Sn2La5OSe (P4/mmm, tetragonal) / r²SCAN+rVV10 / PDOS(EF) of lanthanum 5d orbitals per eV per atom of La 0.88 / PDOS(EF) of lanthanum 4f orbitals per eV per atom of La 0.10 / PDOS(EF) of tin 5s orbitals per eV per atom of Sn 0.004 / PDOS(EF) of tin 5p orbitals per eV per atom of Sn 0.18 / PDOS(EF) of oxygen 2p orbitals per eV per atom of O 0.014 / PDOS(EF) of selenium 4p orbitals per eV per atom of Se 0.031